Calculated properties

r2SCAN gives hexagonal Hf₂Te (P6₃/mmc, hexagonal) (remark: with most of the surface rearranged) an elongation of the equilibrium shape of 1, a flatness of the equilibrium shape of 1.03, a share of the equilibrium shape on its main form of face of 34 %, a mean surface energy of the equilibrium shape of 1.189 J/m², a formation energy of a 5 nm particle of -0.275 eV per atom and a sphericity of the equilibrium shape of 0.95.

r²SCAN+rVV10 gives rhombohedral Cs₂Zr(BO₃)₂ (R3̄m, rhombohedral) a formation energy of -2.84 eV per atom.